According to SevenNet-0 (machine-learned potential), CsLaLuF7 (Amm2) has a cell volume per atom of 19.2 Å3/atom.